| crystal | symmetry | system | method | remark | result |
|---|---|---|---|---|---|
| CsKTl2Pb2 | P4mm | - | AM05 | doubtful | DOS near E_F (about ±0.2 eV) 0.369 states/eV per atom |
| Au2Ga2S3Se | R3m | - | LDA | - | DOS near E_F (about ±0.2 eV) 0.392 states/eV per atom |
| Lu4PAsBi2 | P2/m | - | HSE06 | - | DOS near E_F (about ±0.2 eV) 0.110 states/eV per atom |
| Cd2Al | Cmmm, orthorhombic | - | SG4 | - | DOS near E_F (about ±0.2 eV) 0.326 states/eV per atom |
| Mo5RhAl2 | P-4m2 | - | vdW-DF2 | - | DOS near E_F (about ±0.2 eV) 0.782 states/eV per atom |
| BaSr3SnGe3 | Pmm2, orthorhombic | - | HSE06 | - | DOS near E_F (about ±0.2 eV) 0.270 states/eV per atom; VRH shear modulus G 25.92 GPa; Young's modulus E in the Hill approximation 62.95 GPa; Poisson's ratio from the Hill-averaged bulk and shear moduli 0.214; speed of sound (longitudinal, polycrystalline) 3.842 km s⁻¹; polycrystalline shear wave velocity 2.317 km s⁻¹ |
| NbCuB | P-62m, hexagonal | - | LDA | - | DOS near E_F (about ±0.2 eV) 0.469 states/eV per atom |
| Pt2B | P6_3/mmc, hexagonal | +2.25% shear strain between [0001] and [11-20] | HSE06 | - | DOS near E_F (about ±0.2 eV) 0.488 states/eV per atom; E(ε) − E(0) -0.287 meV per atom; shear stress σ_s -0.166 GPa |
| Mg3Cu2In | P4/mmm, tetragonal | -0.75% biaxial strain in the (001) plane | SCAN | - | DOS near E_F (about ±0.2 eV) 0.283 states/eV per atom |
| L12 NbRu3 | - | -2.4% biaxial strain in the (111) plane | r2SCAN+rVV10 | - | DOS near E_F (about ±0.2 eV) 0.999 states/eV per atom; average band velocity magnitude at E_F 5.258 10⁵ m/s; E(ε) − E(0) 33.97 meV per atom; direction-averaged in-plane stress σ_ip (positive for tension) -16.47 GPa |
| Cu4Al | C2/m, monoclinic | - | r²SCAN | - | DOS near E_F (about ±0.2 eV) 0.282 states/eV per atom; ħω_p (directional average) 8.637 eV; direction-averaged resistivity scaling figure of merit (ρ_0λ) 7.374 10⁻¹⁶ Ω m² |
| TiO | P-62m, hexagonal | - | MS2 | - | DOS near E_F (about ±0.2 eV) 0.107 states/eV per atom |